Simulation summary

At the r2SCAN+U level, Mg<sub>2</sub>Mn<sub>3</sub>O<sub>8</sub> (0001) in P6<sub>3</sub>mc (remark: may be polar) shows a surface energy of 1.09 J/m².
According to r2SCAN, copper(I) tetracyanoborate (2 2 1) in P-43m (remark: perhaps lowered by a distortion) has a surface energy of 0.36 J/m².